Within PET-MAD-S 1.6 (machine-learned potential), B2CV6 (R-3) (remark: doubtful: the cell and its end members may not have kept one structure) is found to have a ΔH_mix relative to CV2 (P-3m1) and BV2 (P-3m1) of -2.034 meV/atom.